DFT results

We ran HSE06 on r2SCAN+rVV10 geometries on silicon-doped wurtzite Al0.75Sc0.25N (6.25% of the cation sites) with 2.08% compensating cation vacancies ((0001) film, -2% biaxial strain, Al32Sc12Si3N48 SQS cell, homogeneous polarization switching via the h-BN-like structure) (remark: not checked against measurements) and found that its barrier height for polarization switching is 417.3 meV per formula unit.
When a surface Ga atom (bonded to 3 N, and to I of the adsorbate; 0.1 Å below the adsorbate-free surface's top heavy atom) beside reacted SiH2I2 (split into H2ISi (on Ga and N) and I (on Ga)) on clean GaN(10-10) slab (θ = 1.01 nm⁻²) is calculated with r2SCAN+rVV10 (remark: other products may be lower), the minimum Ga–N bond length is 1.81 Å, the d_max(Ga–N) is 1.93 Å and the r(Ga_surf–I_ads) is 2.71 Å.
When F_{O}-Zn_{Ga} in beta-Ga2O3 [C2/m] (charge +1, spin 1/2, on the Ga site with 4 O at a mean 1.84 Å and the O site with 3 Ga at a mean 1.91 Å, about C1 symmetry, nucleus: Ga with 4 O at 1.82 to 1.88 Å, 3.21 Å from the atom with the most spin) is calculated with PBEsol on HSE06 geometries (remark: the isotropic part lacks core polarization), the isotropic hyperfine parameter a(⁶⁹Ga) is -29.9 MHz and the dipolar hyperfine coupling T(⁶⁹Ga) (A∥ = A_iso + 2T) is 0.82 MHz.
We ran HSE06 on r2SCAN geometries on a Zn atom (bonded to 4 O; 2.38 Å from the defect) at interstitial H (charge +1; as a hydroxyl; nearest metals Zn at 2.4 Å, Zn at 2.5 Å, Zn at 2.7 Å, In at 2.8 Å and Zn at 3.0 Å) in amorphous In-Zn oxide (In:Zn = 1:3) (remark: such values missed their lab check; a learned potential made the glass) and found that its nuclear quadrupole coupling constant C_Q of ⁶⁷Zn is 12.0 MHz.